{"formula": "Sc2Hf3N4", "sg": "P-3m1", "xc": "r2SCAN", "lattice parameter a [Å]": 3.200, "lattice constant c [Å]": 12.96, "density ρ [g/cm³]": 9.847, "average distance from each atom to its closest neighbor [Å]": 2.238}
{"formula": "Sc3SeP2", "sg": "Immm, #71", "xc": "PBEsol", "bulk modulus [GPa]": 100}
{"formula": "HfRh2Cu", "sg": "P4/mmm, #123", "xc": "optPBE-vdW", "electronic density of states near the Fermi level (within about 0.2 eV) [states/eV per atom]": 0.891, "average band velocity magnitude at EF [10⁵ m/s]": 2.894, "Hill-averaged shear modulus GH [GPa]": 80.80, "E_VRH [GPa]": 211.9, "C11 [GPa]": 265.5, "C12 [GPa]": 125.8}
{"formula": "SnHg3STe3", "sg": "Pmm2, #25", "xc": "PBEsol", "electronic density of states near the Fermi level (within about 0.2 eV) [states/eV per atom]": 0.310}
{"formula": "ordered Ga0.2Al0.8N", "sg": "R3m, #160", "xc": "r2SCAN", "density ρ [g/cm³]": 3.873, "average distance from each atom to its closest neighbor [Å]": 1.894, "lattice parameter a [Å]": 3.108, "lattice constant c [Å]": 38.08, "N-site bond length averaged over the 4 nearest neighbours [Å]": 1.904}
{"formula": "CoSn2", "sg": "I4/mcm", "case": "+1.2% uniaxial strain along [100]", "xc": "PET-OMat-S (machine-learned potential)", "remark": "without LO-TO splitting", "highest phonon wavenumber at q = 0 (without LO–TO splitting) [cm⁻¹]": 212}
{"formula": "VCo", "sg": "Pm-3m, #221", "xc": "MS-B86bl", "formation energy from the elements [eV/atom]": -0.2}
{"formula": "NaAuSrSe2", "sg": "P2/c, #13", "xc": "PBEsol", "lowest q = 0 optical phonon frequency ν_opt (minus sign if imaginary) [cm⁻¹]": 40.66, "ε∞ (isotropic average)": 5.920, "directionally averaged long-wavelength refractive index": 2.433}